| formula | symmetry | theory | lowest zone-center optical phonon frequency (negative if imaginary) [1/cm] |
|---|---|---|---|
| Cs3TeF | Pm-3m | DFT (PBEsol) | 31.98 |